Within r2SCAN+DMFT at 600 K with a fixed double counting, tetragonal MnFeAl (space group P4/nmm) (double counting: fixed, kelvin: 600) is found to have a spectral weight on magnetic ions normalised to the total at the poorer edge of the DMFT energy gap, assigned 0 if there is no gap or a broad band sets it of 0.00 %.

pyrochlore Lu2Ru2O7 (u: 6.0, double counting: following, kelvin: 600) was studied in PBEsol+DMFT at 600 K with U = 6 eV, where its spectral weight on magnetic ions normalised to the total at the poorer edge of the DMFT energy gap, assigned 0 if there is no gap or a broad band sets it equals 0.00 %.

wolframite-type MnMoO4 (space group P2/c) (double counting: following, kelvin: 600) was studied in r2SCAN+DMFT at 600 K, where its spectral weight on magnetic ions normalised to the total at the poorer edge of the DMFT energy gap, assigned 0 if there is no gap or a broad band sets it equals 4 %.

Within r2SCAN+DMFT at 600 K with a fixed double counting, rhombohedral Co3Ni2 (space group R-3m) (double counting: fixed, kelvin: 600) is found to have a spectral weight on magnetic ions normalised to the total at the poorer edge of the DMFT energy gap, assigned 0 if there is no gap or a broad band sets it of 0.00 %.

Within r2SCAN+DMFT at 600 K, monoclinic wolframite-type CuWO4 (space group P2/c) (double counting: following, kelvin: 600) is found to have a spectral weight on magnetic ions normalised to the total at the poorer edge of the DMFT energy gap, assigned 0 if there is no gap or a broad band sets it of 55 %.

cubic Co2AlSi (space group Fm-3m) (double counting: fixed, kelvin: 600) was studied in r2SCAN+DMFT at 600 K with a fixed double counting, where its spectral weight on magnetic ions normalised to the total at the poorer edge of the DMFT energy gap, assigned 0 if there is no gap or a broad band sets it equals 0.00 %.

Ni5Rh6 (space group P-1) (double counting: fixed, kelvin: 600) was studied in r2SCAN+DMFT at 600 K with a fixed double counting, where its spectral weight on magnetic ions normalised to the total at the poorer edge of the DMFT energy gap, assigned 0 if there is no gap or a broad band sets it equals 0.00 %.

NiTi2O5 (space group Cmcm) (double counting: following, kelvin: 600) was studied in r2SCAN+DMFT at 600 K, where its spectral weight on magnetic ions normalised to the total at the poorer edge of the DMFT energy gap, assigned 0 if there is no gap or a broad band sets it equals 0.00 %.

trigonal TiNbFe4 (space group P-3m1) (double counting: fixed, kelvin: 600) was studied in r2SCAN+DMFT at 600 K with a fixed double counting, where its spectral weight on magnetic ions normalised to the total at the poorer edge of the DMFT energy gap, assigned 0 if there is no gap or a broad band sets it equals 0.00 %.

Within r2SCAN+DMFT at 1000 K with a fixed double counting, tetragonal MnNi2 (space group I4_1/amd) (double counting: fixed, kelvin: 1000) is found to have a spectral weight on magnetic ions normalised to the total at the poorer edge of the DMFT energy gap, assigned 0 if there is no gap or a broad band sets it of 0.00 %.

Bi2CuO4 (space group P4/ncc) (double counting: following, kelvin: 600) was studied in r2SCAN+DMFT at 600 K, where its spectral weight on magnetic ions normalised to the total at the poorer edge of the DMFT energy gap, assigned 0 if there is no gap or a broad band sets it equals 35 %.

Within r2SCAN+DMFT at 600 K with a fixed double counting, FeSn2 (space group I4/mcm) (double counting: fixed, kelvin: 600) is found to have a spectral weight on magnetic ions normalised to the total at the poorer edge of the DMFT energy gap, assigned 0 if there is no gap or a broad band sets it of 0.00 %.

Within r2SCAN+DMFT at 600 K with a fixed double counting, orthorhombic V2MnSi6 (space group C222) (double counting: fixed, kelvin: 600) is found to have a spectral weight on magnetic ions normalised to the total at the poorer edge of the DMFT energy gap, assigned 0 if there is no gap or a broad band sets it of 0.00 %.

cubic Fe15Ir (space group Pm-3m) (double counting: fixed, kelvin: 600) was studied in r2SCAN+DMFT at 600 K with a fixed double counting, where its spectral weight on magnetic ions normalised to the total at the poorer edge of the DMFT energy gap, assigned 0 if there is no gap or a broad band sets it equals 0.00 %.

Within r2SCAN+DMFT at 600 K with a fixed double counting, monoclinic FeSiB (space group C2/m) (double counting: fixed, kelvin: 600) is found to have a spectral weight on magnetic ions normalised to the total at the poorer edge of the DMFT energy gap, assigned 0 if there is no gap or a broad band sets it of 0.00 %.

Within r2SCAN+DMFT at 600 K with J = 1 eV and a fixed double counting, cubic Fe21Al2B6 (space group Fm-3m) (j: 1.0, double counting: fixed, kelvin: 600) is found to have a spectral weight on magnetic ions normalised to the total at the poorer edge of the DMFT energy gap, assigned 0 if there is no gap or a broad band sets it of 0.00 %.

η-carbide-type W3Fe3N (double counting: fixed, kelvin: 600) was studied in r2SCAN+DMFT at 600 K with a fixed double counting, where its spectral weight on magnetic ions normalised to the total at the poorer edge of the DMFT energy gap, assigned 0 if there is no gap or a broad band sets it equals 0.00 %.

hexagonal Mn3N (space group P6_322) (double counting: fixed, kelvin: 600) was studied in r2SCAN+DMFT at 600 K with a fixed double counting, where its spectral weight on magnetic ions normalised to the total at the poorer edge of the DMFT energy gap, assigned 0 if there is no gap or a broad band sets it equals 0.00 %.

Within r2SCAN+DMFT at 600 K with a fixed double counting, ZrMnGe2 (space group Pbam) (double counting: fixed, kelvin: 600) is found to have a spectral weight on magnetic ions normalised to the total at the poorer edge of the DMFT energy gap, assigned 0 if there is no gap or a broad band sets it of 0.00 %.

rhombohedral Fe7Pt6 (space group R-3m) (double counting: fixed, kelvin: 600) was studied in r2SCAN+DMFT at 600 K with a fixed double counting, where its spectral weight on magnetic ions normalised to the total at the poorer edge of the DMFT energy gap, assigned 0 if there is no gap or a broad band sets it equals 0.00 %.